{"compound": "BaRhPdSb2", "space_group": "P4/nmm", "system": "(100)-oriented surface, 9.4 Å film", "method": "r2SCAN", "E_vac − E_F [eV]": 3.82}
{"compound": "Mg2CdTeO6", "space_group": "R3", "system": "neutral Te vacancy, 40-atom cell", "method": "revTPSS", "net spin magnetisation per cell [μB]": 6, "largest atomic spin magnetic moment [μB]": 0.702}
{"compound": "Cu2HfSe3", "space_group": "C2/m", "system": "(110)-oriented surface, 3.7 Å film", "method": "r2SCAN", "ionization energy [eV]": 5.61}
{"compound": "ordered Sn0.75Ge0.25Se", "space_group": "P2/c", "system": "(010)-oriented surface, 16.6 Å film", "method": "PBEsol", "electron affinity [eV]": 4.12}
{"compound": "Sc3Zn4Si2", "space_group": "P-62m", "system": "(10-10)-oriented surface, 5.6 Å film", "method": "r2SCAN+D3(BJ)-ATM", "surface energy per unit area [J/m^2]": 1.86}
{"compound": "AgCuIn4", "space_group": "Cccm", "system": "Ni replacing Cu, 1 in 6", "method": "HSE06", "remark": "doubtful", "near-Fermi-level density of states (DOS, window half-width ≈ 0.4 eV) [states/eV per atom]": 0.318}
{"compound": "MnAsS4", "space_group": "C2/m", "system": "sheet, 2 layers", "method": "r2SCAN+rVV10", "E_vac − E_F [eV]": 5.71}
{"compound": "vanadium monoxide (VO)", "space_group": "P4/nmm", "system": "(100)-oriented surface, 4.2 Å film", "method": "r2SCAN+D3(BJ)", "surface energy per unit area [J/m^2]": 1.91}
{"compound": "Sc2TiMnSi2", "space_group": "P-4m2", "system": "(001)-oriented surface, 21.1 Å film", "method": "LDA", "near-Fermi-level density of states (DOS, window half-width ≈ 0.2 eV) [states/eV per atom]": 0.943, "degree of spin polarisation around E_F [%]": -3.98, "largest atomic spin magnetic moment [μB]": 1.115}
{"compound": "MnPdPt4", "space_group": "C2/m", "method": "BLYP", "remark": "not the ground state", "net magnetization [μ_B/atom]": 0.71}
{"compound": "ScFe4Si2", "space_group": "P42/mnm", "system": "(001) surface, 9.3 Å film", "method": "PBEsol", "near-Fermi-level density of states (DOS, window half-width ≈ 0.2 eV) [states/eV per atom]": 0.920, "degree of spin polarisation around E_F [%]": -7.72, "largest atomic spin magnetic moment [μB]": 2.056}
{"compound": "molybdenum trioxide-II", "system": "Ag replacing Mo, 1 in 8", "method": "r2SCAN", "remark": "doubtful: it includes the strain energy of another functional's geometry", "ΔE_sub [eV]": 12.61}
{"compound": "AgSn", "space_group": "I4/m", "system": "(100)-oriented surface, 10.6 Å film", "method": "LDA", "near-Fermi-level density of states (DOS, window half-width ≈ 0.2 eV) [states/eV per atom]": 0.436}
{"compound": "TaVW4", "space_group": "P4/mmm", "method": "PBEsol", "C33 [GPa]": 475.0, "C44 [GPa]": 111.8, "isotropic Poisson ratio (VRH)": 0.305, "polycrystalline P-wave velocity [km s⁻¹]": 5.108, "polycrystalline transverse sound velocity [km s⁻¹]": 2.706, "θ_D^el [K]": 361.4}
{"compound": "BaSrPtZn", "space_group": "R3m", "method": "BEEF-vdW", "near-Fermi-level density of states (DOS, window half-width ≈ 0.4 eV) [states/eV per atom]": 0.742}
{"compound": "CaY2SnN", "space_group": "P4/mmm", "system": "neutral B in an interstitial position, 30-atom cell", "method": "r2SCAN", "near-Fermi-level density of states (DOS, window half-width ≈ 0.4 eV) [states/eV per atom]": 0.311}
{"compound": "Pd8InAl2", "space_group": "C2/m", "system": "(100) surface, 6.4 Å film", "method": "HSE12", "remark": "doubtful: it includes the strain energy of another functional's geometry", "surface energy per unit area [J/m^2]": 1.65}
{"compound": "Ag5Au3", "space_group": "Pmm2", "method": "MACE-MPA-0 (machine-learned potential)", "shear modulus (VRH average) [GPa]": 25.75, "aggregate Young's modulus Y (VRH) [GPa]": 70.94, "highest Γ-point phonon frequency of the simulation cell [cm⁻¹]": 145.1, "isotropic Poisson ratio (VRH)": 0.378, "polycrystalline P-wave velocity [km s⁻¹]": 3.169, "polycrystalline transverse sound velocity [km s⁻¹]": 1.405}
{"compound": "TiAuAl", "space_group": "P-6m2", "system": "(11-20)-oriented surface, 4.3 Å film", "method": "PBEsol", "computed band-gap energy [eV]": 0.00}
{"compound": "CaAuBi", "space_group": "F-43m", "system": "Lu replacing Ca, 1 in 8", "method": "r2SCAN", "lattice constant a [Å]": 6.899, "⟨d⟩ from the doped site to its 4 NNs [Å]": 2.879, "change in average atomic volume [%]": -0.353}
{"compound": "Zn2GeSiN4", "space_group": "Pm", "method": "r2SCAN", "lattice constant a [Å]": 4.425, "b [Å]": 3.088, "cell parameter along the c axis [Å]": 6.433}
{"compound": "GeBi2Te4", "space_group": "R-3m", "system": "Na replacing Ge, 1 in 4", "method": "rVV10", "ΔE_sub [eV]": -0.99}
{"compound": "Y5ScN6", "space_group": "C2/m", "system": "(010)-oriented surface, 15.3 Å film", "method": "PBEsol", "surface energy per unit area [J/m^2]": 2.28}
{"compound": "ZnCd5S5Se", "space_group": "P2", "method": "PET-OMAD-S (machine-learned potential)", "polycrystalline transverse sound velocity [km s⁻¹]": 1.929, "θ_D^el [K]": 223.4}